{"compound": "cubic Ni2MnIn", "space_group": "Fm-3m", "method": "WC", "calculated electronic band gap [eV]": 0.0}
{"compound": "cubic K2SnBr6", "method": "PET-OMat-S+D3(BJ) (machine-learned potential)", "shear modulus (VRH average) [GPa]": 7.20, "Young's modulus E in the Hill approximation [GPa]": 18.66, "C11 [GPa]": 21.30, "C12 [GPa]": 12.24, "C44 [GPa]": 9.81, "Poisson's ratio (Hill)": 0.296}
{"compound": "Sc2InN3", "space_group": "C2/m", "system": "C2/m order with 44% unlike pairs", "method": "LAK", "remark": "doubtful: it includes the strain energy of another functional's geometry", "ΔE relative to the C2/m ordered structure (50% unlike pairs) [meV/atom]": -5.176}
{"compound": "IrPtSi2", "space_group": "Pmm2", "method": "PET-OMat-S (machine-learned potential)", "V/N [Å³/atom]": 14}
{"compound": "trigonal Sn2GeSi", "space_group": "P3m1", "method": "GGA-PBEsol", "V/N [Å³/atom]": 28}
{"compound": "hexagonal MgHfSi", "space_group": "P6_3/mmc", "method": "GGA-PBEsol", "density of electronic states g(E) within roughly 0.2 eV on either side of the Fermi level [states/eV per atom]": 0.663}
{"compound": "monoclinic LiFeOF2", "space_group": "C2/c", "method": "r²SCAN", "magnetic moment per atom [Bohr magnetons per atom]": 0.0}
{"compound": "tetragonal Mg2CdSn2S5", "space_group": "I4/mmm", "method": "PET-OMat-S (machine-learned potential)", "lowest q = 0 optical phonon frequency ν_opt (minus sign if imaginary) [cm-1]": 38.77}